First-principles data

hexagonal Pd6Ge2Si (P-6) by LDA => calculated energy gap 0.00 eV
zincblende ZnS (F-43m), +1.6% biaxial strain in the (110) plane, other dimensions held by r2SCAN => mean nearest-neighbour distance 2.354 Å, minimum first-shell distance around S 2.354 Å, largest S–ligand distance in the first coordination shell 2.363 Å
MgPdCuGa (F-43m) by r2SCAN => crystal density 7.603 g/cm^3, mean nearest-neighbour distance 2.655 Å, unit-cell edge length a 6.132 Å, ⟨d⟩ from the Pd site to its 8 NNs 2.655 Å
rhombohedral HgZn3STe3 (R3m) by r2SCAN+D3(BJ)-ATM => V/N 27.4 A^3/atom